First-principles data

RuAgO4 (C2/c, monoclinic), Mn-for-Ru substitution (MnRu), 1 in 4 by DFT (PBEsol) => density of states within about 0.4 eV of the Fermi level 0.416 states/eV per atom
ZrPS (P4/nmm), (100) surface, 5.3 Å film by DFT (r2SCAN) => mean distance to the nearest neighbour 2.568 Å, distance between the film's outermost nuclei 3.559 Å, shortest distance between two atoms 2.522 Å
Pt4S4Se3Te (Pm, monoclinic), neutral Pt vacancy (VPt) (site 3 of 4), 24-atom cell, from the pure elements by HSE06+D3(BJ) (remark: doubtful: it includes the strain energy of another functional's geometry) => defect formation energy 3.28 eV
Ti3C(100) surface (Immm, orthorhombic), 9.1 Å film by HISS => calculated band gap 0.00 eV
Na2YScSe4 (P2/m), neutral Y-on-Na antisite (site 1 of 2), 32-atom cell, from the pure elements by DFT (PBEsol) => defect formation energy -0.59 eV
Co3PtNi2 (P3m1) by DFT (r2SCAN) => lattice constant a 2.567 Å, lattice constant c 12.31 Å, density 11.57 g/cm³, mean distance to the nearest neighbour 2.470 Å, shortest distance between two atoms 2.429 Å
NaLiZnTe2 (P3m1, trigonal) by DFT (r2SCAN) => mean electron mass 0.15 m_e
VTa2NbC4 (R-3m, rhombohedral) by PET-MAD-S 1.6 (machine-learned potential) => volume 10.6 Å³/atom
double perovskite Ca2MnWO6 by r2SCAN+rVV10 (remark: not the ground state) => calculated widest gap near the Fermi level 0.935 eV, calculated gap between filled and empty levels 0.935 eV
Sb4SeTe5 (P2/m, monoclinic), 2D form, 1 layer by r2SCAN+D3(BJ) => energy of formation -0.10 eV/atom
In2Ga2Se5Te (Cm, monoclinic), 2D form, 2 layers by HSE06+D3(BJ) (remark: doubtful) => electron affinity 5.90 eV
Pt3AgCu8(001) surface (C2/m, monoclinic), 6.4 Å film by DFT (r2SCAN) (remark: doubtful: the cells may differ in a second way, such as a distortion that only some of them made, so their differences needn't come from the stated change) => work function 5.04 eV